First-principles data

- C_O with added H near the a-HfO2/a-InGaZnO4 interface, 3.7 angstroms inside the InGaZnO4 (amorphous) from interface 2: TASK (remark: one site in one model; a metastable level in HSE06; the glass itself may hold the carrier; includes a wider rearrangement of the stack; the same calculation in HSE06 missed its lab check) E(+4/+3) − EV, with EV of amorphous InGaZnO4 0.87 eV
- O vacancy in the vicinity of the a-InGaZnO4/a-SiO2 interface (model no. 2), 3.2 angstroms inside the InGaZnO4 (amorphous) from interface 1: hybrid DFT (HSE06) (remark: one site in one model; one charge is only metastable; the defect moves or rebonds away from this site; an unsure charge correction; a lower structure may be missing; this method missed its lab check) E(+2/+1) − EV, with EV of amorphous InGaZnO4 4.23 eV
- N_O with added H near the a-Al2O3/a-InGaZnO4 interface, 6.5 angstroms inside the InGaZnO4 (amorphous) from interface 1: hybrid DFT (HSE06) (remark: one site in one model; the glass itself may hold the carrier; the passivant doesn't stay bonded at the defect; includes a wider rearrangement of the stack; an unsure charge correction; its depth differs with its charge; this method missed its lab check) E(+6/+3) − EV, with EV of amorphous InGaZnO4 2.05 eV